| compound | theory | remark | segregation energy from its most stable site in bulk Cu (negative if bound) [eV] |
|---|---|---|---|
| migration of Mg along a Σ3 [1-10](111) symmetric tilt grain boundary in fcc-Cu | DFT (PBEsol) | the same calculation in r2SCAN missed its lab check | 0.00 |